When the (11-20) surface of rhombohedral PtAg3Cu4 in R3m (film 4.1 angstroms in thickness) is calculated with DFT (LDA), the work function is 4.73 eV.
We ran DFT-PBEsol on the (001) surface of palladium (film 5.9 angstroms in thickness) and found that its work function is 5.25 eV. In the lab, Pd (Fm-3m) shows a work function of 5 eV (photoelectric).
We ran DFT-r2SCAN on the (110) surface of Co in Fm-3m (7.5 Å film) and found that its work function is 4.54 eV. Measurements on Co (fcc, Fm-3m) find a work function of 5 eV.
We ran DFT-PBEsol on the (11-20) surface of rhombohedral Ta2Nb2C3 in R3m (film 6.2 angstroms in thickness) and found that its work function is 3.92 eV.